Task: estimate the RPBE ΔSCF on r2SCAN+rVV10 geometries result for a Cl atom (in Cl3Si; bonded to Si, and to Al of the surface) of reacted SiCl4 (split into Cl3Si (on Al) and Cl (on Al)) on clean Al(111) (at a coverage of 0.91/nm²) (remark: its lab check passed, but had no case like this; other products may be lower).
Answer: E_B(Cl 2p3/2) (E_F = 0, calibrated to one experimental line) 199.37 eV

Task: estimate the PBEsol ΔSCF on r2SCAN+rVV10 geometries result for a Cl atom (bonded to Zr; one of 4 alike) of intact adsorbed ZrCl4 on dehydrated a-SiO2 (strained, exposed Si sites, 1.4 free OH nm⁻²) (at a coverage of 0.69/nm²) (remark: its lab check passed, but had no case like this; one small patch, and a learned potential made the glass; the surface is metastable, as it has a lower form; at best metastable, as a reacted form is lower).
Answer: chlorine 2p3/2 ionisation energy referred to the adsorbate-free surface's vacuum level after calibration against a single measured line 204.68 eV